DFT results

K2Y4Cu4Se9 in C2/m | MS-B86bl | calculated largest gap near E_F 0.906 eV | calculated gap between the highest occupied and lowest unoccupied levels 0.906 eV
Li3ClI2 in Imm2, neutral I vacancy (V_I), cell size N_atoms = 30 | evGW0@r²SCAN | calculated largest gap near E_F 3.234 eV | calculated gap between the highest occupied and lowest unoccupied levels 2.582 eV
La2Rh2Au (100) surface in P4/mbm, film thickness 7.4 Å | HSE06 | density of electronic states g(E) within roughly 0.2 eV on either side of the Fermi level 0.521 states/eV per atom
Hg2ZnSeTe2 (010) surface in Cm, film thickness 8.8 Å | r2SCAN | ionisation energy 5.41 eV
Ca4AgCuN2 in Amm2 | HSE06 (remark: doubtful: it includes the strain energy of another functional's geometry) | formation enthalpy -0.51 eV per atom
Cd4Hg4S5Te3 in Pm, neutral S vacancy (V_S) (site 4 of 5), 32-atom simulation cell, with respect to the elemental phases | optPBE-vdW (remark: doubtful: it includes the strain energy of another functional's geometry) | defect formation energy 0.94 eV
Zr2PdAu3 in P4mm, Cd-for-Pd substitution (Cd_Pd), substituted fraction x = 1/4 | HSE12s | density of electronic states g(E) within roughly 0.4 eV on either side of the Fermi level 0.367 states/eV per atom
BaZn2AlGe in I4mm | MACE-MPA-0 (machine-learned potential) | frequency of the lowest Γ-point optical mode (negative values denote imaginary frequencies) 54.16 cm-1
SrCa4Ag2 (001) surface in P2_1/m, film thickness 8.2 Å | HSE06 (remark: doubtful) | density of electronic states g(E) within roughly 0.2 eV on either side of the Fermi level 0.515 states/eV per atom
Li3CuCl4 in R3m | r²SCAN+D3(BJ) | V/N 19.5 A^3/atom
In2ZrI6 in R-3, 2D form, 4 ML | rVV10 | ionisation energy 5.71 eV
AcZn2PN4 in I-42m, C-for-N substitution (C_N), substituted fraction x = 1/16 | TM | net spin magnetisation per cell 1 Bohr magnetons | largest on-site spin moment 0.309 Bohr magnetons
RaHN in I4mm, O-for-N substitution (O_N), substituted fraction x = 1/8 | r2SCAN | substitution energy E_sub -2.11 eV
Sn3Ge4 in Cm, neutral Ge vacancy (V_Ge) (site 4 of 8), Sn-rich limit, 42-atom supercell | PBEsol | defect formation energy 1.53 eV
MgCuSnS4 in Imma, neutral S-on-Cu antisite, 28-atom cell, from the pure elements | MACE-MPA-0 (machine-learned potential) (remark: doubtful: the cell, or its vacuum, may be too small for this result) | defect formation energy 1.36 eV
MgPtAl5 in P4/mmm | r2SCAN | a-axis length 4.218 Å | lattice constant c 6.789 Å